Formula  Case  Method  Remark  Result
V_Ga near the interface of SiO₂ on polar Al₀.₂₅Ga₀.₇₅N surfaces  5.8 Å into the Al₀.₂₅Ga₀.₇₅N from interface 1, the metal face, (0001), of Al₀.₂₅Ga₀.₇₅N against SiO₂, site bonded to 4 N  DFT-r2SCAN  one site in one model; the defect moves or rebonds away from this site; not converged with the cell's size; an unsure charge correction; the same calculation in HSE06 missed its lab check  spacing of the (q/q−1) and (q+1/q) charge transition levels, U_eff = ε(q/q−1) − ε(q+1/q), at q = +3 0.74 eV
interstitial carbon close to the interface of SiO₂ with the (112̄0) face of 4H-SiC  defect bonded to 2 O and 1 Si at q = +2 and to 2 O and 1 Si at q = -2, located in amorphous SiO₂ 2.5 Å from interface 2  DFT-r2SCAN  one site in one model; includes a wider rearrangement of the stack; its rebonding leaves an atom further out short of a bond; the same calculation in HSE06 missed its lab check  spacing of the (q/q−1) and (q+1/q) charge transition levels, U_eff = ε(q/q−1) − ε(q+1/q), at q = -1 0.47 eV
H_i near the Si₃N₄/GaN(11̄00) interface  d = 0.0 Å from interface 2 into GaN, 1 N bond(s) for q = +1, 1 Si bond(s) for q = -1  TASK  one site in one model; the defect moves or rebonds away from this site; the H stays a proton, with its electrons on the stack's own atoms; its depth differs with its charge; the same calculation in HSE06 missed its lab check  spacing of the (q/q−1) and (q+1/q) charge transition levels, U_eff = ε(q/q−1) − ε(q+1/q), at q = 0 -1.68 eV
Ga-vacancy defect near the interface of a pseudomorphically strained Al₀.₂₅Ga₀.₇₅N epilayer on GaN(0001)  1.0 Å into the Al₀.₂₅Ga₀.₇₅N from interface 2, the N-face (0001̄) of GaN against Al₀.₂₅Ga₀.₇₅N, site bonded to 4 N  DFT-r2SCAN  one site in one model; the defect moves or rebonds away from this site; a broken-symmetry spin state; the same calculation in HSE06 missed its lab check  spacing of the (q/q−1) and (q+1/q) charge transition levels, U_eff = ε(q/q−1) − ε(q+1/q), at q = +1 0.35 eV